Crystal, Case, Functional, Remark, Quadrupole coupling C_Q of ⁶⁷Zn [MHz]
non-crystalline Ga-Zn oxide of metal composition Ga:Zn = 1:2, "Zn atom (bonded to 4 O; to 5 O without the defect; 2.26 Å from the defect) at an O vacancy holding two H (charge +2; as one H on metal and a hydroxyl; the missing O was bonded to 1 Ga and 3 Zn; nearest metals Ga at 1.7 Å, Zn at 2.3 Å, Zn at 2.8 Å, Zn at 3.0 Å and Zn at 3.4 Å)", LAK on r2SCAN geometries, such values missed their lab check; a learned potential made the glass, -28.4